Formula; Space group; Method; Remark; E_form [eV/atom]
Ba3Fe2O9Ru; No. 164; OFR2; doubtful: it includes the strain energy of another functional's geometry; -2.05